Relaxed structures from a DFT study of an N vacancy near the interface of Si3N4 on Si(111)

They can include metastable forms and reference structures, such as a clean host or a free molecule. Learned potentials proposed many of the starting structures, and made any amorphous part.

A periodic cell (H25N82Si172, net moment 1 μB), relaxed in HSE06:
279
Lattice="11.5491 0 0 0 13.3358 0 -0.9832 0.6514 26.3475" pbc="T T T"
Si 1.62 3.366 0.509
Si 7.431 6.493 0.464
Si 11.137 6.671 0.461
Si 3.596 6.874 0.645
Si 11.24 0.3 0.711
Si 5.289 3.574 0.708
Si 1.803 10.156 0.656
Si 3.503 0.172 0.764
Si 5.7 10.207 0.753
Si 9.332 10.222 0.931
Si 9.35 3.372 1.003
Si 7.509 0.175 1.14
Si 1.619 5.659 1.223
Si 11.326 8.985 1.25
Si 7.485 8.837 1.401
Si 3.696 9.078 1.469
Si 1.585 12.378 1.478
Si 3.494 2.364 1.577
Si 7.269 2.461 1.612
Si 5.453 5.73 1.551
Si 9.326 5.652 1.598
Si 5.478 12.406 1.566
Si 11.33 2.391 1.718
Si 9.45 12.409 1.794
Si 1.661 5.673 3.689
Si 11.329 9 3.708
Si 3.642 9.041 3.825
Si 7.456 8.968 3.799
Si 3.562 2.373 3.919
Si 7.391 2.407 3.948
Si 5.519 5.729 3.906
Si 9.355 5.702 3.935
Si 1.635 12.383 3.854
Si 5.492 12.405 3.901
Si 11.308 2.366 4.027
Si 9.433 12.381 4.075
Si 1.693 7.894 4.539
Si 3.566 4.604 4.638
Si 9.406 7.939 4.623
Si 7.429 11.237 4.599
Si 3.574 11.262 4.613
Si 1.673 1.241 4.745
Si 5.489 1.278 4.719
Si 7.425 4.611 4.723
Si 11.312 4.611 4.665
Si 5.53 7.941 4.681
Si 11.336 11.195 4.678
Si 9.333 1.291 4.75
Si 1.693 7.9 6.929
Si -0.257 4.595 7.027
Si 3.588 4.586 7.02
Si 5.518 7.945 7.031
Si 9.385 7.931 6.984
Si -0.233 11.26 7.018
Si 3.592 11.266 6.956
Si 7.417 11.267 6.972
Si 1.679 1.259 7.089
Si 5.515 1.276 7.062
Si 9.338 1.272 7.097
Si 7.447 4.605 7.064
Si 1.687 10.135 7.714
Si 9.354 10.164 7.713
Si -0.233 6.816 7.76
Si 3.602 6.796 7.793
Si 7.441 6.833 7.789
Si 5.501 10.177 7.796
Si -0.263 13.501 7.839
Si 3.61 13.46 7.802
Si 1.655 3.498 7.852
Si 5.531 3.497 7.857
Si 9.36 3.485 7.873
Si 7.408 13.476 7.867
Si 1.684 10.172 10.035
Si 9.348 10.167 10.035
Si -0.23 6.808 10.106
Si 7.421 6.823 10.134
Si 3.63 13.456 10.133
Si 1.647 3.508 10.227
Si 5.57 3.489 10.236
Si 9.348 3.466 10.247
Si 3.623 6.771 10.157
Si 5.496 10.181 10.158
Si -0.258 13.543 10.208
Si 7.401 13.471 10.259
Si -0.255 9.066 10.716
Si 3.61 2.35 10.837
Si 3.554 9.013 10.811
Si 7.441 9.056 10.844
Si 9.357 5.73 10.868
Si 1.688 12.389 10.871
Si 9.373 12.355 10.882
Si 1.682 5.745 11.01
Si -0.276 2.432 11.123
Si 5.55 5.703 11.072
Si 5.471 12.354 11.112
Si 7.447 2.336 11.164
Si -0.281 9.074 13.004
Si 3.609 2.353 13.136
Si 3.47 9.033 13.116
Si 9.354 5.806 13.185
Si 7.385 9.073 13.165
Si 9.381 12.336 13.203
Si 1.663 12.459 13.204
Si 1.771 5.803 13.399
Si 5.596 5.704 13.495
Si 5.393 12.319 13.547
Si 7.476 2.296 13.639
Si -0.29 2.572 13.557
Si 5.415 8.036 13.948
Si 9.357 8.045 13.88
Si -0.198 11.25 13.884
Si 1.675 1.371 14.043
Si 7.442 11.246 14.012
Si 3.641 4.484 14.082
Si 1.525 8.058 14.073
Si 3.376 11.114 14.132
Si -0.26 5.038 14.207
Si 9.545 1.061 14.285
Si 5.321 1.216 14.341
Si 7.632 4.651 14.318
H 7.63 11.049 15.482
N 9.664 8.224 15.598
N 5.264 8.467 15.607
N 0.157 11.221 15.62
N 1.977 1.471 15.747
N 3.547 3.907 15.695
H 7.092 2.191 15.793
N -0.559 5.886 15.813
N 1.024 8.425 15.791
N 2.991 10.425 15.751
N 9.87 13.585 15.843
N 8.066 4.84 16.013
H 9.344 9.113 15.967
N 4.794 1.251 16.068
H 5.857 7.945 16.247
Si 3.365 2.27 16.314
Si -0.438 7.623 16.314
Si 1.336 10.096 16.304
H 1.532 0.829 16.405
Si 4.314 9.545 16.538
Si 9.684 5.046 16.622
Si -0.572 12.396 16.65
H -0.326 3.234 16.663
N 7.149 2.298 16.803
N 10.244 3.426 16.827
N 7.086 13.061 17.243
Si 8.798 13.385 17.187
Si 7.092 3.985 17.255
Si 4.032 4.436 17.284
Si 5.964 1.179 17.372
N 5.292 10.667 17.386
H 3.461 12.494 17.433
N 5.633 4.679 17.513
H 3.31 7.665 17.547
H 8.149 7.942 17.526
H 2.017 5.544 17.678
N 9.681 11.925 17.663
N 0.644 13.067 17.729
N 3.663 8.587 17.792
N 3.289 2.91 17.895
Si 6.652 11.528 17.94
N 2.959 5.583 18.046
N 0.999 10.403 18.008
N 9.527 5.862 18.136
N 10.829 8.177 18.052
H 0.265 0.536 18.22
Si 9.622 2.752 18.263
N 9.404 1.072 18.418
Si 9.236 7.491 18.385
N 3.217 12.163 18.36
N 7.86 10.385 18.537
N 8.158 3.654 18.635
Si 1.573 11.941 18.672
H 10.026 5.424 18.901
Si 4.459 11.097 18.901
N 5.152 1.439 19.017
Si 0.104 9.348 19.035
H 0.131 3.576 19.114
Si 9.257 11.232 19.138
N -0.608 2.945 19.389
Si 4.36 8.658 19.359
N 5.847 12.038 19.369
H 7.348 1.101 19.51
Si 3.797 2.591 19.456
N 6.045 8.257 19.475
Si 7.324 9.329 19.721
Si 3.113 5.664 19.751
Si 8.701 0.687 19.923
H 1.674 1.787 19.916
N 8.424 7.83 19.986
N 10.374 10.178 20.012
N 3.679 7.269 20.14
Si 5.601 13.538 20.128
Si 7.773 4.213 20.17
N 4.076 4.217 20.268
N 6.602 5.466 20.321
N 1.237 9.019 20.346
N 8.609 12.347 20.307
N 1.58 11.955 20.413
N 2.481 1.994 20.497
Si 6.766 7.083 20.492
N 1.564 6.124 20.592
H 9.036 7.906 20.803
N 9.263 4.53 20.939
Si 2.208 7.703 20.904
Si 10.371 3.185 20.962
N 9.186 1.838 21.132
N 6.757 3.244 21.213
Si 5.507 4.44 21.233
N 7.179 9.996 21.267
Si 1.404 10.481 21.34
N 4.426 12.969 21.263
N 6.64 0.606 21.529
Si 2.846 12.474 21.588
Si 7.766 11.6 21.738
N 0.285 3.923 21.758
Si 10.249 10.133 21.789
Si 7.624 1.97 21.942
Si 0.62 5.571 21.891
Si 2.122 1.929 22.203
N 6.531 7.39 22.182
N 2.841 10.851 22.231
Si 3.751 9.442 22.276
Si 9.427 5.04 22.527
N 10.669 6.25 22.482
N 2.634 8.142 22.533
N 0.207 10.425 22.517
Si 6.615 9.008 22.606
N 9.167 11.217 22.598
Si 5.532 13.149 22.564
N 9.619 8.746 22.768
N 2.466 13.634 22.756
N 5.195 4.996 22.883
N 6.549 11.9 23.044
N 0.658 1.955 23.183
N 3.37 2.676 23.246
H 2.436 5.309 23.296
N 8.05 5.501 23.328
N 5.095 9.503 23.256
N 9.981 3.653 23.441
N 1.533 5.769 23.375
Si 6.461 6.123 23.401
Si 0.135 3.56 23.491
N 7.834 1.916 23.644
Si 10.434 7.483 23.652
Si 8.942 9.984 23.798
Si 1.858 7.421 23.895
Si 3.33 1.059 24.023
Si 4.422 3.843 24.007
N 5.002 13.924 23.998
N 7.34 9.583 24.116
Si 5.988 10.688 24.146
N 0.362 8.187 24.197
Si 0.211 9.934 24.182
Si 6.391 1.539 24.552
Si 9.146 2.676 24.583
Si 0.62 1.72 24.89
N 5.633 2.99 24.883
N 10.207 10.227 24.911
Si 8.345 5.683 25.011
H 3.823 7.857 24.998
H 2.078 11.157 24.988
N 9.661 6.86 25.132
N 0.656 3.475 25.18
H 6.311 3.665 25.228
N 6.731 6.446 25.165
N 2.896 7.531 25.247
N 10.374 1.466 25.336
H 3.402 5.558 25.342
N 1.184 10.785 25.273
H 10.191 11.163 25.296
H 5.024 12.31 25.299
N 2.189 0.979 25.373
N 3.886 4.67 25.399
N 5.097 11.304 25.437
N 8.533 4.022 25.605
H 7.696 13.333 25.599
H 8.154 11.275 25.846
N 7.101 0.773 25.856

A periodic cell (H25N82Si172, charge -1), relaxed in HSE06:
279
Lattice="11.5491 0 0 0 13.3358 0 -0.9832 0.6514 26.3475" pbc="T T T"
Si 1.614 3.372 0.482
Si 7.422 6.48 0.478
Si 11.136 6.669 0.465
Si 3.603 6.874 0.629
Si 1.811 10.155 0.637
Si 3.493 0.169 0.749
Si 11.236 0.306 0.696
Si 5.279 3.559 0.724
Si 5.723 10.208 0.713
Si 9.34 10.216 0.919
Si 9.344 3.381 0.992
Si 7.51 0.167 1.127
Si 1.623 5.66 1.213
Si 11.335 8.984 1.235
Si 7.491 8.833 1.392
Si 3.711 9.082 1.446
Si 1.579 12.373 1.47
Si 5.476 12.401 1.544
Si 3.476 2.357 1.575
Si 7.271 2.454 1.609
Si 5.444 5.721 1.558
Si 9.325 5.653 1.607
Si 11.326 2.396 1.702
Si 9.451 12.405 1.784
Si 1.664 5.67 3.682
Si 11.331 8.998 3.701
Si 3.646 9.041 3.808
Si 7.456 8.968 3.79
Si 1.632 12.376 3.85
Si 3.554 2.368 3.918
Si 7.393 2.403 3.946
Si 5.516 5.725 3.91
Si 9.355 5.702 3.941
Si 5.491 12.4 3.884
Si 11.306 2.365 4.015
Si 9.435 12.376 4.068
Si 1.697 7.894 4.531
Si 3.564 4.599 4.642
Si 9.406 7.94 4.623
Si 7.428 11.235 4.596
Si 3.577 11.259 4.608
Si 1.667 1.235 4.744
Si 5.487 1.274 4.713
Si 9.335 1.286 4.749
Si 7.424 4.608 4.728
Si 11.314 4.609 4.663
Si 5.53 7.941 4.678
Si 11.335 11.188 4.686
Si 1.697 7.898 6.924
Si -0.254 4.591 7.024
Si 3.589 4.584 7.025
Si 5.52 7.945 7.028
Si 9.382 7.931 6.986
Si -0.235 11.25 7.031
Si 3.597 11.263 6.954
Si 7.417 11.265 6.972
Si 1.678 1.253 7.089
Si 5.515 1.274 7.061
Si 9.342 1.266 7.097
Si 7.447 4.604 7.069
Si 1.696 10.13 7.72
Si 9.345 10.158 7.734
Si -0.232 6.814 7.755
Si 3.605 6.798 7.797
Si 7.439 6.834 7.8
Si 5.505 10.173 7.805
Si -0.261 13.494 7.847
Si 3.612 13.457 7.805
Si 1.656 3.492 7.853
Si 5.532 3.496 7.866
Si 9.362 3.481 7.872
Si 7.408 13.473 7.871
Si 1.697 10.165 10.043
Si -0.23 6.807 10.1
Si 7.415 6.824 10.149
Si 9.332 10.154 10.064
Si 3.635 13.451 10.139
Si 1.649 3.503 10.226
Si 5.572 3.492 10.249
Si 9.352 3.462 10.246
Si 3.627 6.776 10.162
Si 5.502 10.178 10.172
Si -0.252 13.533 10.217
Si 7.402 13.469 10.266
Si -0.251 9.066 10.709
Si 3.613 2.347 10.841
Si 3.568 9.013 10.844
Si 9.357 5.726 10.863
Si 7.423 9.044 10.909
Si 1.697 12.379 10.883
Si 9.373 12.351 10.89
Si 1.685 5.743 11.001
Si -0.272 2.425 11.125
Si 5.545 5.708 11.095
Si 5.474 12.35 11.129
Si 7.452 2.335 11.171
Si -0.273 9.07 12.992
Si 3.613 2.348 13.139
Si 9.358 5.799 13.178
Si 3.498 9.035 13.158
Si 9.387 12.337 13.21
Si 1.682 12.435 13.219
Si 7.36 9.053 13.251
Si 1.774 5.806 13.382
Si 5.584 5.708 13.528
Si 7.482 2.303 13.646
Si -0.28 2.565 13.556
Si 5.404 12.318 13.57
Si 9.373 8.039 13.874
Si -0.195 11.241 13.884
Si 1.68 1.35 14.035
Si 7.455 11.249 14.035
Si 3.628 4.48 14.088
Si 5.383 8.02 14.101
Si 1.543 8.064 14.062
Si -0.249 5.03 14.191
Si 3.399 11.104 14.189
Si 9.551 1.06 14.294
Si 5.334 1.223 14.342
Si 7.628 4.664 14.32
H 7.653 11.073 15.504
N 9.732 8.222 15.568
N 0.15 11.209 15.618
N 1.988 1.435 15.734
N 3.496 3.91 15.699
H 7.167 2.207 15.815
N -0.534 5.869 15.781
N 5.116 8.349 15.784
N 1.068 8.423 15.769
N 3.002 10.426 15.803
N 9.874 13.583 15.845
N 8.05 4.882 16.006
H 9.378 9.082 15.968
N 4.803 1.27 16.059
Si 3.355 2.263 16.306
Si -0.384 7.613 16.305
Si 1.343 10.096 16.309
H 1.504 0.832 16.404
H 5.62 7.737 16.421
Si 9.687 5.064 16.603
Si -0.585 12.381 16.65
H -0.393 3.204 16.678
Si 4.282 9.556 16.694
N 7.146 2.342 16.822
N 10.172 3.416 16.787
Si 7.058 4.039 17.249
N 7.107 13.078 17.207
Si 8.807 13.395 17.197
Si 3.989 4.432 17.292
N 5.294 10.778 17.347
Si 5.979 1.188 17.363
H 8.263 7.957 17.448
H 3.386 12.713 17.372
N 5.587 4.721 17.468
N 9.669 11.929 17.675
N 0.611 13.088 17.713
H 1.992 5.539 17.795
N 3.262 2.885 17.887
H 3.373 7.774 17.932
Si 6.706 11.529 17.945
N -0.618 8.172 18.003
N 1.029 10.432 18
N 2.946 5.551 18.134
N 9.601 5.884 18.099
N 3.605 8.755 18.079
H 0.203 0.547 18.198
Si 9.534 2.804 18.255
N 3.195 12.352 18.3
N 9.376 1.108 18.423
Si 9.312 7.522 18.372
N 8.092 3.753 18.647
N 7.849 10.352 18.579
Si 1.575 11.982 18.647
Si 4.481 11.354 18.827
H 10.062 5.425 18.874
N 5.154 1.454 18.993
Si 0.182 9.325 19.024
H 0.077 3.629 19.052
Si 9.266 11.192 19.145
N -0.675 3.025 19.347
N 5.915 12.144 19.337
Si 3.754 2.496 19.439
H 7.345 1.074 19.516
N 5.884 8.406 19.608
Si 4.306 9.209 19.624
Si 3.112 5.462 19.841
Si 7.39 9.174 19.751
Si 8.711 0.687 19.939
H 1.648 1.558 19.925
N 8.605 7.948 19.851
N 10.468 10.2 20.003
Si 5.653 13.607 20.131
Si 7.695 4.385 20.17
N 4.028 4.021 20.327
N 1.351 8.968 20.317
N 8.631 12.341 20.32
N 6.401 5.523 20.353
N 3.948 6.838 20.428
N 1.603 11.954 20.381
N 2.431 1.897 20.474
N 1.597 6.139 20.56
Si 5.676 7.025 20.584
H 9.017 7.783 20.759
Si 10.328 3.254 20.922
N 9.221 4.607 20.925
Si 2.415 7.656 20.895
N 9.192 1.868 21.126
N 6.801 3.305 21.219
N 4.449 12.97 21.238
Si 5.46 4.355 21.264
N 7.272 9.934 21.279
Si 1.421 10.463 21.305
N 6.607 0.711 21.542
Si 2.865 12.465 21.564
N 0.264 3.954 21.723
Si 7.827 11.533 21.731
Si 10.273 10.081 21.772
Si 7.64 2.025 21.941
Si 0.634 5.604 21.863
Si 3.768 9.479 22.137
Si 2.104 1.888 22.19
N 6.231 7.373 22.241
N 2.829 10.864 22.217
Si 9.402 5.091 22.516
N 10.692 6.248 22.504
N 2.717 8.151 22.525
N 0.234 10.368 22.492
Si 5.559 13.156 22.539
Si 6.607 8.979 22.574
N 9.222 11.187 22.605
N 2.452 13.603 22.749
N 9.638 8.714 22.778
N 5.162 4.915 22.919
N 6.629 11.942 23.011
N 5.11 9.639 23.106
N 0.639 1.962 23.159
N 3.353 2.635 23.239
H 2.502 5.359 23.183
N 8.025 5.58 23.315
N 1.589 5.785 23.325
Si 0.112 3.572 23.447
N 9.957 3.686 23.423
Si 6.39 6.109 23.41
N 7.824 1.945 23.65
Si 10.463 7.477 23.665
Si 8.952 9.946 23.787
Si 1.91 7.43 23.862
Si 3.324 1.025 24.008
Si 4.386 3.793 24.032
N 4.998 13.886 23.994
N 7.332 9.558 24.093
Si 6.014 10.713 24.077
N 0.403 8.17 24.201
Si 0.228 9.914 24.164
Si 6.386 1.516 24.545
Si 9.136 2.706 24.572
Si 0.611 1.738 24.868
N 5.595 2.939 24.923
N 10.221 10.194 24.911
Si 8.325 5.712 24.998
H 3.863 7.82 25.002
H 2.079 11.156 24.963
N 0.644 3.494 25.149
N 9.66 6.869 25.142
H 6.269 3.629 25.25
N 6.702 6.429 25.188
N 2.924 7.521 25.239
H 5.013 12.296 25.248
N 10.369 1.486 25.328
H 3.361 5.512 25.349
N 1.185 10.788 25.256
H 10.203 11.14 25.271
N 2.173 0.98 25.361
N 3.853 4.628 25.42
N 5.143 11.297 25.405
N 8.522 4.048 25.595
H 7.694 13.306 25.592
N 7.103 0.75 25.846
H 8.164 11.261 25.834
